First-principles data

Bis(ethylcyclopentadienyl)ruthenium adsorbed on a full inhibitor layer of butyl(dimethylamino)dimethylsilane (bound by SiMe2(nBu)(NMe2) + H* → SiC6H15* + C2H7N; 0.7 per nm²) on methylated amorphous SiO2 (a model of SiOCH), with 2.8 Si-CH3 and 1.4 OH per nm² (1.45 nm² cell, gas at 10 Pa) was studied in transition-state theory on ωB97M-V//r2SCAN+rVV10 (remark: not checked against measurements; one patch of a glass that a learned potential made; the slab may have a lower form; with estimated vibrations), where its log10 of the equilibrium fractional coverage by the intact molecule at 250 °C, ignoring reactions equals -7.5.

Within transition-state theory on optB88-vdW//r2SCAN+rVV10, (cyclopentadienyl)tris(dimethylamido)hafnium adsorbed on a full inhibitor layer of octylphosphonic acid (bound by OctPO3H2 → PC8H18O3* + ½ H2; 5.4 per nm²) on clean W(110) (A = 1.48 nm², P = 10 Pa) (remark: not checked against measurements; with estimated vibrations) is found to have a log10 of the equilibrium fractional coverage by the intact molecule at 250 °C, ignoring reactions of -8.2.

Within transition-state theory on HSE06-D3(BJ)//r2SCAN+rVV10, MoO2Cl2 adsorbed on a full inhibitor layer of (dimethylamino)trimethylsilane (bound by SiMe3(NMe2) + H* → SiC3H9* + C2H7N; 2.0 per nm²), less one molecule per cell, on β-Si$_{3}$N$_{4}$(0001) surface with OH and NH densities of 6.0 and 6.0 nm⁻², respectively (A = 1.50 nm², P = 10 Pa) (remark: not checked against measurements; the slab has a lower form; with estimated vibrations) is found to have a log10 of the equilibrium fractional coverage by the intact molecule at 400 °C, ignoring reactions of -6.4.

Within transition-state theory on rev-vdW-DF2//r2SCAN+rVV10, Mo(CO)6 adsorbed on a full inhibitor layer of pivalic acid (bound by tBuCOOH + OH* → C5H9O2* + H2O; 3.6 per nm²) on a-Al$_{2}$O$_{3}$ slab with 7.2 surface OH per nm² (A = 1.11 nm², P = 10 Pa) (remark: not checked against measurements; one patch of a glass that a learned potential made; the slab has a lower form; with estimated vibrations) is found to have a log10 of the equilibrium fractional coverage by the intact molecule at 250 °C, ignoring reactions of -10.4.

Bis(2,4-dimethylpentadienyl)ruthenium adsorbed on a full inhibitor layer of aniline (bound by aniline → C6H6N* + ½ H2; 1.9 per nm²), less one molecule per cell, on clean Ru(0001) (A = 1.57 nm², P = 10 Pa) was studied in transition-state theory on rev-vdW-DF2//r2SCAN+rVV10 (remark: not checked against measurements; with estimated vibrations), where its log10 of the equilibrium fractional coverage by the intact molecule at 250 °C, ignoring reactions equals 0.0.